compound & method & density [g/cm³] & energy above competing phases [meV/atom] & expt. \\
\hline
scheelite-type barium molybdate & r2SCAN+U & 4.91 & -113 & density 4.975 g/cm³ (298 K) \\